{"formula": "WTi₇N₈", "sg": "P3̄m1, trigonal", "case": "Vac_Ti (q = 0) (site 1 of 3), supercell size: 32 atoms, reference: pure elements", "xc": "PBEsol", "formation energy [eV]": 3.60}
{"formula": "C40 CrSi₂(0001)", "case": "t_film = 4.2 Å", "xc": "optB86b-vdW", "net magnetic moment [μB per atom]": 0.54}
{"formula": "Li2Ge2O5", "sg": "Ccc2", "xc": "LDA", "formation energy [eV per atom]": -2.16}
{"formula": "YSc₄GaN₆", "sg": "P2/m, monoclinic", "xc": "r²SCAN", "remark": "doubtful: it includes the strain energy of another functional's geometry", "formation energy [eV per atom]": -1.75}